First-principles data

We ran ωB97M-V without VV10//ωB97X-D3(BJ) on gaseous AlCl(NH3) (name: amminechloroaluminium) (remark: not checked against measurements) and found that its mean static electronic polarizability is 11.0 Å³.